{"compound": "alpha-Ga4GeO8", "space_group": "C2/m", "system": "Ru on Ge's site", "method": "the study of a defect (r2SCAN, against HSE06's band edges)", "ΔH_f of the defect at E_F = E_VBM + E_g/2 in its most favorable growth limit [eV]": 0.28}
{"compound": "In7GaP8", "space_group": "F-43m", "system": "Cu interstitial", "method": "the study of a defect (r2SCAN+rVV10, against HSE06's band edges)", "ΔH_f of the defect at E_F = E_VBM + E_g/2 in its most favorable growth limit [eV]": 1.00, "formation energy of the interstitial with the Fermi level at midgap, referenced to the pure element [eV]": 1.00}
{"compound": "Ca3La3Ge4", "space_group": "Amm2", "method": "DFT-r2SCAN", "bulk modulus B_0 [GPa]": 53}
{"compound": "Ce3Pd6Sb5", "space_group": "Pmmn", "method": "DFT-r2SCAN", "heat of formation [eV atom⁻¹]": -0.95}
{"compound": "Ca4Mg3", "space_group": "R-3", "system": "(3-2-12) surface", "method": "RPBE", "energy of hydrogen adsorption with the revised Perdew–Burke–Ernzerhof (RPBE) functional [eV]": -0.75, "energy of sulfur adsorption with the revised Perdew–Burke–Ernzerhof (RPBE) functional [eV]": -3.03, "RPBE adsorption energy difference E_ads(H) − E_ads(S) [eV]": 2.28}
{"compound": "CaRhBi", "space_group": "Pnma", "method": "DFT-PBEsol", "mean atomic volume [A^3/atom]": 22.5}
{"compound": "Ta3W4(107) surface", "space_group": "I4/mmm", "method": "DFT-r2SCAN", "surface energy γ [J m-2]": 3.15}
{"compound": "chalcopyrite GaAlAs2", "space_group": "I-42d", "system": "(102) surface", "method": "DFT-r2SCAN", "surface energy γ [J m-2]": 0.79}
{"compound": "ferroelectric lithium niobate(02-21) surface", "space_group": "R3c", "method": "r2SCAN+rVV10", "surface energy γ [J m-2]": 1.38}
{"compound": "Li4AlSbO6", "space_group": "C2", "method": "DFT-r2SCAN", "heat of formation [eV atom⁻¹]": -2.35}
{"compound": "Hf3S", "space_group": "Cmcm", "method": "DFT-r2SCAN", "mean atomic volume [A^3/atom]": 18.7}
{"compound": "layered perovskite strontium pyroniobate", "space_group": "Cmc2_1", "method": "DD-r2SCANH with spin-orbit coupling", "theoretical E_gap [eV]": 5.10, "experiment": "band gap 3.9 eV (layered perovskite)"}